formula; space group; case; functional; result
orthorhombic TlBiMo₂O₆; Pmm2; under biaxial strain of -3% in the (100) plane; r2SCAN+rVV10; "distance from O to its farthest first-shell neighbor 2.194 Å; strain perpendicular to the (100) plane 2.575 %"
orthorhombic tantalum pentoxide; Cmmm; -2.4% [001] uniaxial strain; PBE; "distance from O to its farthest first-shell neighbor 2.241 Å; average Poisson strain 0.189 %"
orthorhombic CdZn₂O₃; Cmc2₁; under biaxial strain of -1% in the (001) plane; PBE; "distance from O to its farthest first-shell neighbor 2.237 Å; strain perpendicular to the (001) plane 1.035 %"
M'-yttrium tantalate; -; +2% [010] uniaxial strain; PBE; "distance from O to its farthest first-shell neighbor 2.002 Å; average Poisson strain -0.339 %"
monoclinic ordered Mg₂Zr₀.₅Ti₀.₅O₄; C2/m; +1.5% [001] uniaxial strain; PBEsol; "distance from O to its farthest first-shell neighbor 2.114 Å; average Poisson strain -0.429 %"
orthorhombic HfSnO₄; Cmmm; -2.4% [100] uniaxial strain; PBEsol; "distance from O to its farthest first-shell neighbor 2.091 Å; average Poisson strain 0.416 %"
monoclinic TiHf₂NbO₈; P2; +1.5% [010] uniaxial strain; PBEsol; "distance from O to its farthest first-shell neighbor 2.096 Å; average Poisson strain -0.661 %"
monoclinic InSc₃O₆; Cm; under biaxial strain of +2.4% in the (010) plane; PBE; "distance from O to its farthest first-shell neighbor 2.447 Å; strain perpendicular to the (010) plane -1.320 %"